Relaxed structures from a DFT study of SiH2CH3 adsorbed on Si-terminated C54-TiSi2(111) precovered with 8.8 Br per nm²

They can include metastable forms and reference structures, such as a clean host or a free molecule. Learned potentials proposed many of the starting structures, and made any amorphous part.

A slab (Br12CH5Si49Ti24), relaxed in rev-vdW-DF2 with the first 30 atoms held:
91
Lattice="11.8869 0 0 -3.2621 11.4608 0 0 0 25" pbc="T T F"
Si 0.07 2.651 6
Si 6.014 2.651 6
Si 2.945 6.471 6
Si 8.889 6.471 6
Si -0.123 10.292 6
Si 5.82 10.292 6
Si 3.042 1.896 6.934
Si 8.986 1.896 6.934
Si -0.026 5.716 6.934
Si 5.917 5.716 6.934
Si 2.849 9.536 6.934
Si 8.792 9.536 6.934
Ti 5.072 0.384 7.256
Ti 11.016 0.384 7.256
Ti 2.004 4.204 7.256
Ti 7.947 4.204 7.256
Ti -1.065 8.024 7.256
Ti 4.879 8.024 7.256
Ti -0.968 3.448 8.19
Ti 4.975 3.448 8.19
Ti 1.907 7.269 8.19
Ti 7.85 7.269 8.19
Ti -1.162 11.089 8.19
Ti 4.782 11.089 8.19
Si 1.062 1.936 8.512
Si 7.005 1.936 8.512
Si 3.937 5.757 8.512
Si 9.88 5.757 8.512
Si 0.868 9.577 8.512
Si 6.812 9.577 8.512
Si 3.963 1.236 9.436
Si 9.933 1.221 9.414
Si 0.928 5.037 9.412
Si 6.867 5.005 9.441
Si -2.14 8.827 9.42
Si 3.823 8.851 9.423
Si 2.924 3.497 9.698
Si 8.85 3.47 9.719
Si -0.201 7.281 9.67
Si 5.818 7.264 9.726
Si 2.675 11.15 9.662
Si 8.646 11.099 9.664
Si 2.959 6.603 10.496
Si -0.032 2.7 10.551
Si 5.935 2.693 10.633
Si 5.841 10.368 10.72
Si 8.774 6.437 10.784
Si -0.15 10.397 10.795
Ti 7.968 1.173 11.03
Ti 7.739 8.735 10.991
Ti 1.944 1.188 11.069
Ti -1.006 4.975 11.106
Ti 4.886 5.011 11.105
Ti 1.765 8.807 11.066
Si 3.709 10.244 11.778
Ti 10.942 0.391 11.914
Ti 5.044 0.5 11.934
Ti 1.849 4.16 11.949
Si 1.004 6.524 11.903
Ti -1.185 7.962 11.942
Si 3.874 2.705 12.048
Ti 7.815 4.086 12
Ti 4.794 7.949 11.959
Si -2.265 10.296 11.968
Si 9.964 2.692 12.238
Si 6.863 6.433 12.373
Si 3.201 6.185 12.941
Si 0.403 2.357 13.088
Si 5.784 3.193 13.246
Si 1.158 9.289 13.43
Br 7.235 0.45 13.545
Si 7.15 8.859 13.476
Br -1.16 5.979 13.552
Br -1.629 9.249 14.22
Br 0.731 11.449 14.317
Br 8.842 3.395 14.4
Br 4.859 8.793 14.361
Br 7.25 11.143 14.386
Br 2.441 4.699 14.614
Si 7.58 6.858 14.73
Br 0.64 2.089 15.396
Br 1.624 8.282 15.426
Br 5.442 2.887 15.501
Br 5.908 6.241 16.163
H -1.279 6.91 16.168
Si 9.167 6.765 16.517
H 8.799 9.158 17.137
H 8.96 5.435 17.162
C 8.669 8.191 17.644
H 7.626 8.103 17.972
H 9.32 8.184 18.532

A slab (Br12CH5Si49Ti24), relaxed in rev-vdW-DF2 with the first 30 atoms held:
91
Lattice="11.8869 0 0 -3.2621 11.4608 0 0 0 25" pbc="T T F"
Si 0.07 2.651 6
Si 6.014 2.651 6
Si 2.945 6.471 6
Si 8.889 6.471 6
Si -0.123 10.292 6
Si 5.82 10.292 6
Si 3.042 1.896 6.934
Si 8.986 1.896 6.934
Si -0.026 5.716 6.934
Si 5.917 5.716 6.934
Si 2.849 9.536 6.934
Si 8.792 9.536 6.934
Ti 5.072 0.384 7.256
Ti 11.016 0.384 7.256
Ti 2.004 4.204 7.256
Ti 7.947 4.204 7.256
Ti -1.065 8.024 7.256
Ti 4.879 8.024 7.256
Ti -0.968 3.448 8.19
Ti 4.975 3.448 8.19
Ti 1.907 7.269 8.19
Ti 7.85 7.269 8.19
Ti -1.162 11.089 8.19
Ti 4.782 11.089 8.19
Si 1.062 1.936 8.512
Si 7.005 1.936 8.512
Si 3.937 5.757 8.512
Si 9.88 5.757 8.512
Si 0.868 9.577 8.512
Si 6.812 9.577 8.512
Si 3.941 1.221 9.45
Si 9.925 1.242 9.422
Si 0.907 5.037 9.421
Si 6.869 5.029 9.398
Si -2.124 8.798 9.433
Si 3.78 8.835 9.435
Si 2.903 3.506 9.65
Si 8.852 3.492 9.721
Si -0.158 7.282 9.748
Si 5.771 7.284 9.739
Si 8.631 11.095 9.66
Si 2.675 11.172 9.681
Si -0.043 2.668 10.481
Si 2.836 6.524 10.535
Si 6.001 2.73 10.602
Si 8.791 6.415 10.717
Si -0.146 10.338 10.748
Si 5.86 10.398 10.713
Ti 4.909 5.037 11.025
Ti 7.772 8.765 11.004
Ti 7.975 1.186 11.055
Ti -0.983 4.942 11.19
Ti 1.833 8.816 11.164
Ti 1.982 1.204 11.252
Ti 1.989 4.286 11.841
Si 3.783 10.276 11.78
Ti 10.947 0.417 11.934
Si 3.963 2.742 11.916
Si -2.26 10.329 11.868
Ti 4.987 0.414 11.979
Ti 7.8 4.139 11.968
Ti -1.296 7.917 11.982
Ti 4.629 7.884 12.005
Si 0.94 6.53 12.077
Si 9.855 2.688 12.246
Si 6.852 6.476 12.191
Si 0.291 2.62 12.905
Si 5.835 3.188 13.251
Si 6.988 9.403 13.289
Br 3.875 5.531 13.41
Br 7.208 0.448 13.613
Si 8.44 7.511 13.564
Si 2.236 7.818 13.587
Br -1.093 5.863 13.693
Si 1.291 9.994 13.746
Br 3.006 0.945 13.758
Br -0.952 9.263 14.291
Br 8.778 3.415 14.372
Br 7.438 11.345 14.539
Br 5.16 8.637 14.555
Br 0.536 2.902 15.21
Br 5.415 3.222 15.53
H 1.64 5.434 15.533
Si 1.873 6.887 15.761
Br 8.397 7.246 15.853
Br 1.858 10.528 15.936
H 0.615 7.508 16.27
H 4.193 6.568 16.64
C 3.292 7.102 16.973
H 3.539 8.157 17.15
H 2.973 6.657 17.93

A slab (Br12CH5Si49Ti24), relaxed in rev-vdW-DF2 with the first 30 atoms held:
91
Lattice="11.8869 0 0 -3.2621 11.4608 0 0 0 25" pbc="T T F"
Si 0.07 2.651 6
Si 6.014 2.651 6
Si 2.945 6.471 6
Si 8.889 6.471 6
Si -0.123 10.292 6
Si 5.82 10.292 6
Si 3.042 1.896 6.934
Si 8.986 1.896 6.934
Si -0.026 5.716 6.934
Si 5.917 5.716 6.934
Si 2.849 9.536 6.934
Si 8.792 9.536 6.934
Ti 5.072 0.384 7.256
Ti 11.016 0.384 7.256
Ti 2.004 4.204 7.256
Ti 7.947 4.204 7.256
Ti -1.065 8.024 7.256
Ti 4.879 8.024 7.256
Ti -0.968 3.448 8.19
Ti 4.975 3.448 8.19
Ti 1.907 7.269 8.19
Ti 7.85 7.269 8.19
Ti -1.162 11.089 8.19
Ti 4.782 11.089 8.19
Si 1.062 1.936 8.512
Si 7.005 1.936 8.512
Si 3.937 5.757 8.512
Si 9.88 5.757 8.512
Si 0.868 9.577 8.512
Si 6.812 9.577 8.512
Si 9.927 1.234 9.441
Si 0.909 5.048 9.408
Si 6.886 5.037 9.404
Si -2.146 8.846 9.429
Si 3.785 8.832 9.441
Si 3.965 1.187 9.479
Si 2.885 3.497 9.63
Si 8.86 3.495 9.723
Si -0.155 7.294 9.705
Si 5.773 7.273 9.695
Si 2.701 11.078 9.709
Si 8.641 11.114 9.669
Si -0.033 2.673 10.536
Si 6.017 2.753 10.507
Si 5.697 10.378 10.51
Si 2.952 6.535 10.722
Si 8.794 6.49 10.698
Si -0.223 10.295 10.713
Ti 4.954 4.978 11.045
Ti 7.687 8.794 11.011
Ti 7.95 1.209 11.094
Ti 1.826 8.825 11.126
Ti -0.998 4.972 11.199
Ti 1.993 1.187 11.264
Ti 1.918 4.179 11.84
Ti 4.955 0.366 11.947
Ti 10.907 0.433 11.902
Si 4.02 2.737 11.922
Ti -1.221 7.976 11.927
Ti 4.802 8.064 11.922
Ti 7.812 4.099 11.986
Si 0.972 6.511 12.027
Si -2.32 10.293 12.049
Si 6.789 6.495 12.196
Si 3.8 10.434 12.245
Si 9.895 2.704 12.283
Si 6.156 9.996 12.839
Si 6.198 2.463 13.057
Si 0.316 2.577 13.054
Br -1.64 6.07 13.551
Br 3.021 0.75 13.672
Si 1.845 9.988 13.687
Br 3.351 4.267 13.938
Si 1.724 7.63 13.914
Br -1.47 9.326 14.136
Br 8.904 3.324 14.435
Br 4.075 7.475 14.424
Si 7.229 6.384 14.53
Br 7.019 11.353 14.539
Br 6.047 1.759 15.245
Br 0.455 2.469 15.383
H 0.417 5.381 15.641
Br 7.806 8.08 15.877
Br 6.217 5.069 16.018
Si 0.86 6.764 15.973
Br 1.76 10.179 15.992
H -0.315 7.578 16.401
H 2.997 5.985 16.98
C 2.206 6.686 17.281
H 2.657 7.665 17.484
H 1.754 6.308 18.212

A slab (Br12Si48Ti24), relaxed in rev-vdW-DF2 with the first 30 atoms held:
84
Lattice="11.8869 0 0 -3.2621 11.4608 0 0 0 25" pbc="T T F"
Si 0.07 2.651 6
Si 6.014 2.651 6
Si 2.945 6.471 6
Si 8.889 6.471 6
Si -0.123 10.292 6
Si 5.82 10.292 6
Si 3.042 1.896 6.934
Si 8.986 1.896 6.934
Si -0.026 5.716 6.934
Si 5.917 5.716 6.934
Si 2.849 9.536 6.934
Si 8.792 9.536 6.934
Ti 5.072 0.384 7.256
Ti 11.016 0.384 7.256
Ti 2.004 4.204 7.256
Ti 7.947 4.204 7.256
Ti -1.065 8.024 7.256
Ti 4.879 8.024 7.256
Ti -0.968 3.448 8.19
Ti 4.975 3.448 8.19
Ti 1.907 7.269 8.19
Ti 7.85 7.269 8.19
Ti -1.162 11.089 8.19
Ti 4.782 11.089 8.19
Si 1.062 1.936 8.512
Si 7.005 1.936 8.512
Si 3.937 5.757 8.512
Si 9.88 5.757 8.512
Si 0.868 9.577 8.512
Si 6.812 9.577 8.512
Si 3.932 1.229 9.442
Si 9.904 1.224 9.414
Si 0.907 5.03 9.414
Si 6.847 5.01 9.394
Si -2.118 8.829 9.434
Si 3.795 8.826 9.414
Si 2.909 3.518 9.708
Si 8.834 3.479 9.732
Si -0.168 7.278 9.721
Si 5.787 7.283 9.73
Si 8.637 11.096 9.676
Si 2.662 11.182 9.662
Si -0.067 2.665 10.44
Si 8.772 6.4 10.635
Si 2.831 6.529 10.572
Si 5.981 2.72 10.669
Si -0.176 10.341 10.723
Si 5.891 10.381 10.798
Ti 7.961 1.168 11.048
Ti 4.882 5.041 11.004
Ti 1.803 8.836 11.032
Ti 7.814 8.731 11.091
Ti 1.991 1.214 11.213
Ti -1.018 4.959 11.158
Si 3.75 10.252 11.724
Ti -1.274 7.963 11.935
Si -2.252 10.357 11.898
Ti 4.942 0.343 11.96
Ti 10.972 0.435 11.963
Si 3.996 2.732 12.019
Ti 7.813 4.131 12.02
Ti 2.034 4.319 11.984
Ti 4.667 7.891 11.964
Si 0.897 6.557 12.062
Si 6.836 6.42 12.157
Si 9.82 2.657 12.267
Si 0.277 2.649 12.763
Si 6.797 9.72 13.15
Si 5.78 3.367 13.393
Si 8.284 7.69 13.449
Si 2.295 7.772 13.42
Br 4.013 5.639 13.485
Br -1.576 5.862 13.516
Br 7.092 0.511 13.578
Br 2.982 0.801 13.75
Si 1.361 9.87 13.872
Br -0.812 9.041 14.371
Br 8.833 3.227 14.459
Br 5.109 8.816 14.522
Br 7.661 11.375 14.64
Br 1.21 3.756 14.66
Br 5.417 3.262 15.663
Br 8.241 7.553 15.719
Br 1.9 10.468 16.025
